Simulation summary

crystal	space group	case	theory	remark	result
NbB2	P6/mmm	ruthenium diffusion by exchange with a vacancy, substituting for Nb, as a complex with a vacant Nb site	HSE06 on r2SCAN geometries	not checked against measurements; an upper bound; a lower path may be missing; a hybrid on so coarse a k-mesh is unreliable in a metal; activation energies built on it missed their lab check	migration barrier (within the (001) plane) 4.78 eV
Al-for-Hf substitution at the (100)-plane 180° ferroelectric domain wall in o-phase (Pca2_1) HfO2	-	tetragonal mode preserved across the wall, polar layers in registry, charge state -1, defect at (0, 0, 0) in the nonpolar parent cell, one defect per 51 Å² of wall	r2SCAN+rVV10	not checked against measurements; uncorrected for its images' field, which can attract the wall	size of its energy difference between the two domains 0.010 eV
4H-SiC	-	F_C center, 4H phase, 1×10²⁰ cm⁻³ defects on C h sites, charge state +3, without free-carrier scattering, orientationally averaged	HSE06 (partly with r2SCAN force constants) + T-matrix and Boltzmann transport	the same calculation in r2SCAN missed its lab check on dopants that give free carriers; the defect's scattering is probably a little low; rough, as a distortion around the defect is nearly unstable	lattice thermal conductivity at 200 K 295 W/(m K); lattice thermal conductivity at 400 K 145 W/(m K); lattice thermal conductivity at 600 K 101 W/(m K)
NiSi	Pnma	0.2 at.% excess Ni	PBEsol + transition-state theory with r2SCAN vibrations	the same calculation in r2SCAN missed its lab check on diffusion in compounds; a lower path may exist	Arrhenius activation energy at 300 °C of the net-transport (not tracer) diffusivity of Si (along a) 2.32 eV; log10 of the net-transport (not tracer) diffusivity of Si in cm²/s at 100 °C (along a) -33.6; log10 of the net-transport (not tracer) diffusivity of Si in cm²/s at 300 °C (along a) -22.7; log10 of the net-transport (not tracer) diffusivity of Si in cm²/s at 400 °C (along a) -19.6
Si2H6* → 2 SiH3* on N(CH3)2-precovered Mo(110) (2.7 N(CH3)2/nm²)	-	supercell area of 1.12 nm²	optB88-vdW//rev-vdW-DF2	the same calculation in rev-vdW-DF2 missed its lab check on clean surfaces' barriers; only an estimate, as no saddle converged; a reactant or product has no intact minimum	reverse activation barrier from the separately adsorbed products 3.87 eV; energy of the transition state relative to the gas-phase reactant -0.36 eV
Al-doped rutile TiO2 with 2 Al replacing Ti and 1 O vacancy per 8 formula units	-	lowest-energy arrangement considered, (110) film with in-plane lattice parameters fixed to those of MoO2, SG P1	r2SCAN+rVV10	not checked against measurements	share of O in the valence band edge 0.95; share of Ti in the valence band edge 0.05; share of Ti in the conduction band edge 0.86; share of O in the conduction band edge 0.12
regular aluminum-oxygen bond near the interface of amorphous ZrO2 on amorphous Al2O3	-	1.0 Å into the amorphous Al2O3 from interface 1, total charge 0, reaction: among the atoms of Al-O + HF, a step that breaks Zr-F, Zr-F, O-Al, O-H and Al-O and forms O-H, Al-F and Al-F	r2SCAN+rVV10	one path at one site in one model; an end point may not be fully relaxed; not checked against measurements	energy of the initial state relative to the neutral site alone and HF in the gas -0.53 eV; energy of the final state relative to the neutral site alone and HF in the gas -0.67 eV
surface reaction between RhF6* and AlH3* giving RhF5* and AlH3F* on rhodium (111)	-	-	RPBE//rev-vdW-DF2	this method puts whole depositions too far uphill	reaction energy (each species adsorbed separately) -3.01 eV
Mg2Cu3Si	P63/mmc	r2SCAN structure	LAK	-	product ρλ of resistivity and mean free path (constant mean free path, along a) 20.6 ×10⁻¹⁶ Ω m²; product ρλ of resistivity and mean free path (constant mean free path, along c) 9.29 ×10⁻¹⁶ Ω m²; product ρλ of resistivity and mean free path (constant mean free path, from the conductivity's mean over directions) 14.6 ×10⁻¹⁶ Ω m²
the first transition state in the aqueous cleavage of the Si-O bond of Si(NH2)2(OH)-OSiH3 (a cluster model of silicon oxynitride) by water	-	3 further explicit waters, in pure water, associative path; at this point: Si-O forms and 2 H transfers	B3LYP-D4/C-PCM	-	Si-O distance (bond to the leaving group) 1.656 Å; magnitude of the imaginary frequency 950 cm-1; Si-O distance (forming bond) 1.983 Å; angle between the forming bond and the bond to the leaving group 89 degrees
wurtzite GaN	-	As_Ga center, spin state with total moment 0 μB for defect charge +2 and 1 μB for defect charge +1	DD-r2SCAN	one charge is never the lowest (negative U)	mass-weighted displacement ΔQ between the charge states (+2/+1) 2.21 amu^½ Å; largest displacement of an atom between the charge states (+2/+1) 0.39 Å
clean copper (111) surface	-	RuO4 adsorbed on a full inhibitor layer of butanoic acid (bound by nPrCOOH → C4H7O2* + ½ H2; 6.1 per nm²), less one molecule per cell,, surface cell area 1.48 nm²	r2SCAN+rVV10	not checked against measurements; it binds more strongly between the inhibitors; the adsorbed precursor is ionized, so this holds only at about one per cell	molecular adsorption energy (negative if bound) -1.01 eV
initially adsorbate-free W(110) slab with O added at an areal density of 7.1 nm⁻²	-	recoil ejection of O from the surface, outermost surface O, 3-fold coordinated to W, kicked straight out along the normal, lateral cell area 0.85 nm², 0 K	r2SCAN molecular dynamics	this method missed its lab check on differences between elements' cohesive energies; from the kinematics of one elastic head-on hit from behind, so not a sputtering threshold	minimum He ion energy to give the threshold recoil 11.8 eV; minimum Ne ion energy to give the threshold recoil 7.64 eV; minimum Ar ion energy to give the threshold recoil 9.23 eV; minimum Kr ion energy to give the threshold recoil 14.0 eV; minimum Xe ion energy to give the threshold recoil 19.5 eV; minimum electron energy to give the threshold recoil 52.3 keV
reaction Ru(dmbd)(CO)3* → Ru(CO)3* + dmbd* on Ru(0001) precovered with 7.5 O per nm²	-	1.59 nm² cell, dmbd: 2,3-dimethylbutadiene	harmonic transition-state theory on optB88-vdW//rev-vdW-DF2	the same calculation in rev-vdW-DF2 missed its lab check on clean surfaces' barriers; an adsorbed state may be short-lived; a lower path may have been missed; only an estimate, as no saddle converged; may be too fast, as any rise to the separated fragments isn't counted	log10 of the forward rate constant in s⁻¹ (200 °C) -0.6; log10 of the forward rate constant in s⁻¹ (300 °C) 2.2; log10 of the forward rate constant in s⁻¹ (400 °C) 4.2
clean TiN(100) surface	-	reaction Hf(NMe2)4 → Hf(NMe2)3* + NMe2* (Hf(NMe2)4 = tetrakis(dimethylamido)hafnium), surface cell area 1.16 nm²	r2SCAN+rVV10	crowded by its periodic images	Bader charge of the reacting Ti atom at the transition state 1.86 e; Bader charge of the reacting Hf atom at the transition state 2.21 e; Bader charge of the reacting N atom at the transition state -1.20 e
a 4-atom Cu cluster on β-Si3N4(10-10) with 4.5 NH2 and 4.5 NH per nm²	-	lowest form found, unreacted with the surface	DFT (PBEsol)	the same calculation in r2SCAN+rVV10 missed its lab check; may include a change of the surface itself	binding energy per atom against isolated adatoms (positive if bound) 1.31 eV; energy to detach one atom as an isolated adatom 1.78 eV; energy per atom relative to the bulk metal 1.63 eV; binding energy per atom against free atoms (positive if bound) 2.45 eV; energy to split into adsorbed clusters of 2 and 2 atoms 0.86 eV